Calculated properties

compound, system, method, remark, result
interstitial H near the interface of SiO2 on Si(001) under 1.5% biaxial tension, "8.2 Å into the Si from interface 1, bonded to 2 Si at charge +1, bonded to 1 Si at charge -1", TASK, one site in one model; shallow levels aren't counted, thermodynamically stable charge state with the Fermi level at the Si valence band maximum 1 e; stable charge state at the Si CBM -1 e
gas-phase formation of TiHF₃ and AlH₂F from TiF₄ and AlH₃ via ligand exchange, -, CCSD(T)//ωB97X-D3(BJ), "not checked against measurements; its basis overbinds saddles with such heavy atoms, so the barrier is probably too low", enthalpy change at 298 K from the separated reactants to the singlet activated complex of step 2 of 2 -71.8 kJ mol⁻¹
SiH₄ adsorbed on bare rutile-phase TiO₂(110), "coverage 0.87 per nm², intact", RPBE-D3//r2SCAN+rVV10, "not checked against measurements; depends on the slab's thickness; at best metastable, as a reacted form is lower in r2SCAN+rVV10", E_ads (negative for stable adsorption) -0.44 eV
gas-phase reaction IrCl(CO)₃ + N₂H₄ → Ir(NH₂NH)(CO)₃ + HCl, -, ωB97X-D3(BJ), -, "distance between the Ir and Cl atoms of the reacting bond in the first reactant 2.33 Å; Mayer bond index for the Ir-Cl bond that reacts in the first reactant 0.75; Hirshfeld partial charge on the Ir atom of the first reactant 0.00 e; bond distance d(H–N) (reactant 2, reacting bond) 1.02 Å; H–N Mayer bond order in the second reactant (reacting bond) 0.99"
Ru(0001) slab with an ordered (2×2) overlayer of O adatoms in threefold hcp positions (¼ monolayer), "surface Ru atom (bonded to O and 9 Ru, and to C and Ru of the adsorbate; 1.1 Å below the adsorbate-free surface's top heavy atom; one of 2 alike) beside reacted RuCpEt(CO)2 (split into C7H5O2Ru (on Ru) and C2H5 (on Ru)), coverage 0.99 per nm²", r2SCAN ΔSCF on r2SCAN+rVV10 geometries, "its lab check passed, but had no case like this; other products may be lower", Fermi-referenced Ru 3d5/2 XPS binding energy calibrated to a single measured peak 280.18 eV; XPS chemical shift of Ru 3d5/2 from the substrate component 0.18 eV; initial-state part of BE(Ru 3d5/2) − BE(substrate Ru 3d5/2) 0.18 eV; relaxation contribution to the Ru 3d5/2 chemical shift with respect to the substrate peak 0.00 eV
electron-induced heterolytic cleavage SiOF → SiO⁺ + F⁻ in the gas phase, -, r2SCAN-D4//ωB97X-D3(BJ), not checked against measurements, thermochemical threshold at 0 K 11.94 eV
amorphous In-Ga-Zn oxide (In:Ga:Zn = 1:1:4), "Zn atom (bonded to 5 O at 1.90 to 2.36 Å), defect-free, quenched sample 2", r2SCAN meta-GGA, such values missed their lab check; a learned potential made the glass, ⁶⁷Zn C_Q -27.2 MHz; quadrupolar asymmetry 0.85
(001) surface of SnF₄, "reaction Sn* + F* + Si(CH3)3(OCH3)(g) → Sn(OCH3)* + SiF(CH3)3(g) at a top Sn atom (originally bonded to 6 F), 1.65 nm² cell", rev-vdW-DF2//r2SCAN+rVV10, not checked against measurements, reaction energy for uptake of the ligand -0.49 eV
F-terminated α-Al₂O₃(0001) (15.3 F/nm²), "reaction Al* + 3 F* + 2 CH3CN(g) → Al vacancy + AlF3(CH3CN)2(g) at a top Al atom (originally bonded to 3 O and 3 F), 1.37 nm² cell", rev-vdW-DF2//r2SCAN+rVV10, not checked against measurements, ΔE_rxn per atom removed (overall reaction) 2.28 eV
gaseous GaH3(CO)⁺, "doublet, cation of: carbonyltrihydridogallium", ωB97X-D3(BJ), -, Ga Hirshfeld charge 0.60 e; lowest Hirshfeld partial charge on any H atom -0.02 e; most positive H net atomic charge by Hirshfeld partitioning 0.06 e; Hirshfeld charge of the carbonyl ligand 0.31 e; Hirshfeld spin population on the Ga atom 0.34; lowest Hirshfeld spin population (Nα − Nβ) on one H atom -0.01
non-crystalline InGaZnO₄ formed by cooling at 3 kelvin per picosecond, "O atom (bonded to 1 Ga and 3 Zn at 1.85 to 2.05 Å), defect-free, quenched sample 1", r2SCAN with semicore states, such values missed their lab check; a learned potential made the glass, ¹⁷O C_Q 2.22 MHz
h-boron nitride, "H at an interstitial site neighboring H at an interstitial site, at the measured lattice, charge 0, nearly C2h symmetry, local vibrational mode: the only one, mainly a stretch of H-H", RPBE, -, harmonic vibrational frequency 4413 1/cm
pre-reaction complex for the gas-phase reaction CH₃CH₂OH + Si(O)(OSiH₃)₂ → Si(OH)(OSiH₃)₂(OCH₂CH₃), "singlet; second reactant: a molecular model of a silanone, which is an Si=O; surface modeled: silica", PW6B95-D3(BJ)//ωB97X-D3(BJ), not checked against measurements, 298 K enthalpy referenced to the isolated reactants -111.4 kJ mol⁻¹
extra O atom at an interstitial site in a stack of monoclinic ZrO₂(010) between TiN(001) electrodes, "9.2 Å from the electrode's outer plane at interface 2, in the monoclinic ZrO2, 9.2×10¹³ per cm²", LAK, one site in one model; the defect moves or rebonds away from this site, "charge state at the electrode Fermi level -2 e; number of electrons the electrode gains from the defect, from Bader analysis -0.79; qB(O), the net Bader charge -1.32 e"
gas-phase dissociative ionization e⁻ + AlMe2(OiPr) → AlMe2 + OiPr⁺ (rearranged) + 2 e⁻, -, r2SCAN-D4//ωB97X-D3(BJ), not checked against measurements, thermochemical threshold at 0 K 10.49 eV
aqueous binding of C₃H₂O₄²⁻ to [Ca(H₂O)₉]²⁺ yielding [Ca(C₃H₂O₄)(H₂O)₇] + 2 H₂O, "ligand, in any protonation state: malonate", LC-ωPBE-D3(BJ)/SMD//B3LYP-D4 with no outer waters, the same calculation in ωB97M-V/SMD missed its lab check; the method's mean absolute error on like measurements is 8.8 log units, log10 K_assoc at T = 25 °C 10.6